Task: estimate the GGA-PBEsol result for the (1 1 0) facet of tetragonal ordered InP0.5As0.5 [I-42d] (8.4 Å film).
Answer: electron affinity χ 4.0 eV

Task: estimate the vdW-DF2 result for the (11-20) facet of rhombohedral ordered In0.8Al0.2Sb [R3m] (9.1 Å film).
Answer: electron affinity χ 3.9 eV

Q: What does GGA-PBEsol give for the (11-20) facet of rhombohedral ordered Ga0.5Al0.5P [R3m] (5.8 Å film)?
A: The electron affinity χ is 5.2 eV.

Q: What does optB88-vdW give for a slab cut parallel to the (11-20) plane of ordered In0.5Al0.5P (about 8 Å thick ({110} on the underlying cubic axes), with Sb for the outermost P)?
A: The electron affinity χ is 4.0 eV.

Q: What does PBE+D3(BJ) give for an isolated sheet of rhombohedral ordered InSe0.5S0.5 [R3m] (2 layers) (remark: doubtful)?
A: The electron affinity χ is 4.9 eV.

Task: estimate the revTPSS result for the (1 1 0) facet of zinc-blende Si0.5Ge0.5 [F-43m] (4.0 Å film, hydrogen-capped).
Answer: electron affinity χ 2.9 eV

Q: What does GGA-PBEsol give for an isolated sheet of Bi2Se3?
A: The electron affinity χ is 5.1 eV.

Task: estimate the GGA-PBEsol result for a neutral S antisite on the W site in a sheet of WS2 (36-atom cell).
Answer: electron affinity χ 4.8 eV

Q: What does GGA-PBEsol give for the (1 1 0) facet of cubic InN (5.3 Å film)?
A: The electron affinity χ is 4.6 eV.
When InN (P63mc) is measured, the electron affinity is 5.8 eV (approximate).

Task: estimate the PBE+D3(BJ) result for an isolated sheet of monoclinic ordered Hf0.5Zr0.5Se2 [P21/m] (1 layer).
Answer: electron affinity χ 5.1 eV

Task: estimate the LDA result for an isolated sheet of rhombohedral BiSbTe3 [R-3m] (2 layers).
Answer: electron affinity χ 4.6 eV

Task: estimate the SCAN result for the (1 1 0) facet of rock-salt SrS [Fm-3m] (16.9 Å film).
Answer: electron affinity χ 1.8 eV